First-principles data

Formula; System; Functional; Remark; E_seg of Ca from mid-film, negative = favorable [eV per Ca]
freestanding HfO2 membrane with (001) faces and 6 cation layers, derived from the monoclinic P21/c polymorph; p(2×1), clean surfaces, 1 Ca on Hf sites plus 1 O vacancy per 53 Å², dopants one cation layer below the surface; r2SCAN on r2SCAN+rVV10 geometries; "the same calculation in r2SCAN+rVV10 missed its lab check; includes a lasting rearrangement of the host; includes a move of the O vacancy to the surface"; -0.832
a free-standing (-111) film of 6 cation layers cut from monoclinic (P21/c) Hf0.5Zr0.5O2; Hf and Zr in alternate planes, bare, doped with 1 Ca for Hf and 1 O vacancy per 44 Å² cell, dopants in the outermost cation layer; LDA on r2SCAN+rVV10 geometries; the same calculation in r2SCAN+rVV10 missed its lab check; -2.144